Calculated properties

With DFT (PBE), we obtain for Co$_3$Cu (P$\bar{6}$m2, no. 187) a density of states within about 0.2 eV of the Fermi energy of 0.977 states/eV per atom, an average Fermi velocity of 2.783 10⁵ m/s, a near-E$_F$ spin polarization of -66.49 % and a largest atomic spin magnetic moment of 1.571 μB.